| Compound | Symmetry | System | Theory | Remark | Result |
|---|---|---|---|---|---|
| ScGe2SbS5 | P3m1 | - | rev-vdW-DF2 | - | reciprocal of the direction-averaged inverse hole effective mass 1.177 m0 |
| GaAlO3 | R3m | - | TASK | - | reciprocal of the direction-averaged inverse hole effective mass 0.891 m0 |
| Ca2ZrTiO6 | P4mm | - | GGA-PBE | doubtful | reciprocal of the direction-averaged inverse hole effective mass 1.603 m0 |
| HAlO2 | Cmc21 | +0.8% biaxial strain in the (010) plane | LDA | doubtful | reciprocal of the direction-averaged inverse hole effective mass 1.092 m0 |
| GeSi2O6 | C2 | -3% uniaxial strain along [100], other dimensions held | GGA-PBE | doubtful | reciprocal of the direction-averaged inverse hole effective mass 3.587 m0 |
| Ga3InSe3S | P3m1 | +2% (0001) biaxial strain, out-of-plane dimension fixed | PBE+D3(BJ) | - | reciprocal of the direction-averaged inverse hole effective mass 0.201 m0; ΔE vs. the undeformed cell 6.511 meV atom⁻¹; mean in-plane stress (negative in compression) 2.008 GPa |
| Sn2SSe3 | P-3m1 | under an applied pressure of 0.5 GPa | r²SCAN+D3(BJ) | - | reciprocal of the direction-averaged inverse hole effective mass 0.629 m0 |
| MnKCsF6 | F-43m | - | PBE+U | doubtful | reciprocal of the direction-averaged inverse hole effective mass 6.609 m0 |
| rock salt CaS | Fm-3m | +1.5% (001) biaxial strain, out-of-plane dimension fixed | WC | - | reciprocal of the direction-averaged inverse hole effective mass 0.497 m0 |
| Li4SrN2 | I41/amd | -1.5% biaxial strain in the (001) plane | GGA-PBEsol | doubtful | reciprocal of the direction-averaged inverse hole effective mass 4.059 m0 |
| SrGeCl4 | P4/nmm | - | GLLB-SC | - | reciprocal of the direction-averaged inverse hole effective mass 2.020 m0 |
| V2NbTaO10 | P4 | +1.12% shear deformation between [100] and [001] | GGA-PBEsol | doubtful | reciprocal of the direction-averaged inverse hole effective mass 1.655 m0 |
| Li2TiGeO5 | P4/nmm | at 5 GPa | LDA | - | reciprocal of the direction-averaged inverse hole effective mass 1.398 m0 |
| SrCsCl3 | Cmcm | (100) in-plane biaxial strain of -0.75% | PBEsol+D3(BJ) | doubtful: it relaxed to a cell whose proportions differ from the given one's by over 8% | reciprocal of the direction-averaged inverse hole effective mass 1.496 m0; ΔE vs. the undeformed cell 0.581 meV atom⁻¹; mean in-plane stress (negative in compression) -0.423 GPa |
| Bi2S3 | - | nanosheet, +2% in-plane biaxial strain | WC | - | reciprocal of the direction-averaged inverse hole effective mass 1.022 m0 |
| MgPb2Se2Te | P-3m1 | - | LDA | - | reciprocal of the direction-averaged inverse hole effective mass 0.216 m0 |
| Al5YN6 | P-3m1 | same cell size and shape as YGa5N6 | r²SCAN | - | reciprocal of the direction-averaged inverse hole effective mass 0.477 m0 |
| Mg2GeSiN4 | P21 | - | PBE+D3(BJ) | - | reciprocal of the direction-averaged inverse hole effective mass 1.564 m0 |
| GeSi6C7 | R3m | same cell size and shape as SnSi6C7 | r²SCAN | - | reciprocal of the direction-averaged inverse hole effective mass 0.562 m0 |
| Hf2LaKO6 | P4/mmm | - | r²SCAN | doubtful | reciprocal of the direction-averaged inverse hole effective mass 1.542 m0 |
| TiSiC2 | P-4m2 | - | GGA-PBE | - | reciprocal of the direction-averaged inverse hole effective mass 1.226 m0; G_Hill 64.66 GPa; Hill-averaged Young's modulus 173.6 GPa; C11 353.3 GPa; C12 62.69 GPa |
| GaSr2SbO6 | Fm-3m | - | RPBE | doubtful | reciprocal of the direction-averaged inverse hole effective mass 0.995 m0 |
| Ge3ZrO8 | P-4m2 | - | r²SCAN | doubtful | reciprocal of the direction-averaged inverse hole effective mass 2.517 m0 |
| Cd6TeS3Se2 | Cm | +1% biaxial strain in the (001) plane, other dimensions held | r²SCAN | doubtful | reciprocal of the direction-averaged inverse hole effective mass 0.376 m0 |
| TaPb2ScO6 | Amm2 | - | GGA-PBE | - | reciprocal of the direction-averaged inverse hole effective mass 0.551 m0 |
| nitratine (NaNO3) | R-3c | at 4 GPa | r²SCAN | doubtful | reciprocal of the direction-averaged inverse hole effective mass 6.399 m0 |
| AlInSc5N7 | Cm | (001) in-plane biaxial strain of -2.4% | GGA-PBEsol | - | reciprocal of the direction-averaged inverse hole effective mass 0.541 m0; ΔE vs. the undeformed cell 19.86 meV atom⁻¹; mean in-plane stress (negative in compression) -12.20 GPa |
| SnSi4C5 | Cm | -0.5% axial strain in the [010] direction | GFN1-xTB (tight binding) | doubtful | reciprocal of the direction-averaged inverse hole effective mass 0.917 m0 |
| TiSi4C5 | R3m | - | GGA-PBE | - | reciprocal of the direction-averaged inverse hole effective mass 0.811 m0 |
| Li2H2OS | Pm | - | LDA | doubtful | reciprocal of the direction-averaged inverse hole effective mass 0.680 m0 |
| Al2AsP | P3m1 | same cell size and shape as Ga2AsP | GGA-PBEsol | - | reciprocal of the direction-averaged inverse hole effective mass 0.352 m0 |
| PtNa2O6 | R-3 | under an applied pressure of 3 GPa | GGA-PBE | doubtful | reciprocal of the direction-averaged inverse hole effective mass 2.338 m0 |